When SrPtO₃ in Imma is calculated with BLYP (remark: doubtful: the gap is so narrow that the bands may be inverted), the hole eff. mass (directional harmonic avg.) is 1.721 m_0.